the gas-phase ligand exchange Cu(P(CH3)3)Cp + Al(CH3)3 → Cu(P(CH3)3)(CH3) + Al(CH3)2Cp was studied in PBE0-D3(BJ)//ωB97X-D3(BJ) (remark: not checked against measurements), where its reaction enthalpy at 298 K equals 57.7 kJ/mol.

The band of the O-H stretch of hydrogen-bonded OH bonded to In and Zr (one mode per cell) at the reacting site after the step O-ZrCl3* + H2O → O-ZrCl2(OH)* + HCl (earlier: ZrCl4 binds at O-H and loses Cl as HCl) on a-InGaZnO₄ (6.9 OH/nm²) (1.2 nm² cell) was studied in r2SCAN+rVV10 (remark: such values missed their lab check in r2SCAN+rVV10; one small patch, and a learned potential made the glass; other bonds also changed, which the equation doesn't show; the product may have lower forms), where its harmonic wavenumber equals 3041 cm-1 and its harmonic wavenumber with D in place of H equals 2217 cm-1.

Si in place of Al paired with C in place of N at the 180° domain wall on (11-20) in wurtzite AlN (the armchair inversion boundary, charge 0, defect at (0.333, 0.667, 0) and (0.333, 0.667, -0.5) of the non-polar parent's cell, one defect per 107 Å² of wall) was studied in PBEsol on r2SCAN+rVV10 geometries (remark: not checked against measurements), where its binding energy to the wall (positive if they attract) equals 0.039 eV and its size of its energy difference between the two domains equals 0.701 eV.

An In atom (bonded to 5 O; 3.29 Å from the defect) at an O vacancy holding one H (charge +1; as H on metal; the missing O was bonded to 2 In, 1 Ga and 1 Zn; nearest metals Zn at 2.0 Å, In at 2.2 Å, In at 2.3 Å, Ga at 2.5 Å and In at 3.3 Å) in amorphous indium gallium zinc oxide with an atomic ratio of In:Ga:Zn = 1:2:1 was studied in HSE06 on r2SCAN geometries (remark: such values missed their lab check, which had only other elements; a learned potential made the glass), where its quadrupole coupling C_Q of ¹¹⁵In equals -114 MHz.

Within DD-r2SCAN, the point defect Sc_Sn in tetragonal rutile SnO₂ (net spin 1 μB at charge 0 and 0 μB at charge -1) is found to have a mass-weighted displacement ΔQ between the charge states (0/-1) of 3.14 amu^½ Å and a largest displacement of an atom between the charge states (0/-1) of 0.17 Å.

the Si–N bond-breaking reaction between H₃PO₄ and SiF₃-NHSiH₃ (silicon nitride in the cluster approximation) under aqueous conditions (6 further explicit waters, etchant at 1 mol/L, associative path) was studied in r2SCAN-D4/SMD//B3LYP-D4 (remark: this method missed its lab check; ωB97M-V's Si-N barriers are far below those from measured etch rates), where its Gibbs energy barrier at 25 °C (largest rise from the reactants or any minimum reached first) equals 40.0 kJ/mol and its log10 of the Eyring rate per bond in s⁻¹ (25 °C, 1 mol/L of etchant) equals 5.8.

the reaction Rh(MeCp)* → Rh(cyclo[C(CH2)CHCHCHCH])* + H* on Rh(211) precovered with 5.6 O per nm² (1.07 nm² cell) was studied in RPBE//rev-vdW-DF2 (remark: the search may have missed a lower arrangement of the layer), where its activation barrier from the adsorbed reactant equals 1.00 eV and its reverse activation barrier from the separately adsorbed products equals 0.95 eV.

Within G0W0@ωB97X-D3(BJ)//ωB97X-D3(BJ), gaseous TeOBr2 (name: dibromooxotellurium) (remark: not checked against measurements) is found to have a binding energy of occupied level 2 (counted from the highest, with levels of like energy grouped) of 10.8 eV, a binding energy of occupied level 3 (counted from the highest, with levels of like energy grouped) of 11.0 eV, a binding energy of occupied level 4 (counted from the highest, with levels of like energy grouped) of 11.2 eV, a binding energy of occupied level 5 (counted from the highest, with levels of like energy grouped) of 11.5 eV, a binding energy of occupied level 6 (counted from the highest, with levels of like energy grouped) of 11.8 eV and a binding energy of occupied level 7 (counted from the highest, with levels of like energy grouped) of 13.3 eV.

Within r2SCAN+rVV10//rev-vdW-DF2, H₂* → 2 H* on silicon-terminated tetragonal WSi₂(112) precovered with 8.0 chlorine atoms per square nanometre (1.24 nm² cell) (remark: the same calculation in rev-vdW-DF2 missed its lab check on clean surfaces' barriers; the surface itself rearranges; the layer has a lower arrangement that the search missed; may include a further rebuilding of the surface; the saddle is mainly another motion than the bond's breaking) is found to have an activation barrier from the adsorbed reactant of 0.63 eV.

Within PBEsol on r2SCAN geometries, B_i in amorphous Ni₅₀Ta₅₀ (relaxed from the largest voids, mean over sites) (remark: the same calculation in r2SCAN missed its lab check; a learned potential made the glass; single hops understate the barrier to diffusion) is found to have a barrier of the easiest single hop of 1.10 eV.

Within DFT-HSE06, interstitial H in amorphous In-Si-Zn oxide (In:Si:Zn = 3:1:2) (remark: a learned potential made the glass; not checked against measurements; the RPA puts such levels lower in energy) is found to have a standard deviation over sites of the transition level (+1/-1, counting only the hydride at -1) of 0.29 eV.

Within DFT-r2SCAN, the point defect As_O in monoclinic ZrO₂ [P2₁/c] (on the 4e site with 3 Zr + 1 O neighbours at a mean 2.21 Å) is found to have a distance from the As atom to its nearest neighbour, O (charge +7) of 1.77 Å and a displacement of the As atom from the lattice site (charge +7) of 1.85 Å.

A Zn atom (bonded to 4 O; 3.69 Å from the defect) at an O vacancy holding two H (charge +2; as one H on metal and a hydroxyl; the missing O was bonded to 4 Zn; nearest metals Zn at 1.8 Å, Zn at 2.1 Å, Zn at 2.7 Å, Zn at 2.9 Å and Ga at 3.5 Å) in amorphous indium gallium zinc oxide with an atomic ratio of In:Ga:Zn = 1:3:6 was studied in HSE06 on r2SCAN geometries (remark: such values missed their lab check; a learned potential made the glass), where its quadrupole coupling C_Q of ⁶⁷Zn equals 26.9 MHz.

Within DD-RSH-CAM, Sn on Se's site in alpha-GeSe [Pnma] is found to have a distance from the Sn atom to its nearest neighbour, Ge (charge +4) of 2.68 Å, a displacement of the Sn atom from the lattice site (charge +4) of 1.89 Å, a distance from the Sn atom to its nearest neighbour, Ge (charge +2) of 2.69 Å and a displacement of the Sn atom from the lattice site (charge +2) of 0.90 Å.

Within r2SCAN on HSE06 geometries, the V_P–Hᵢ complex in zinc-blende InP (charge +1, spin 1/2, about Cs symmetry, nucleus: In with 3 P at 2.56 to 2.60 Å, with the most spin) (remark: this charge is never the stable one) is found to have a net spin on the atom (in its Voronoi cell) of 0.399 electrons.

MeCp-precovered Ru(0001) (1.9 ligands/nm²) with adsorbed CH₃CHI (1.59 nm² cell) was studied in RPBE//rev-vdW-DF2 (remark: the same calculation in rev-vdW-DF2 missed its lab check on clean surfaces; an adsorbed state may be short-lived), where its formation energy (against CH4(g), HI(g) and H2(g)) equals 3.39 eV.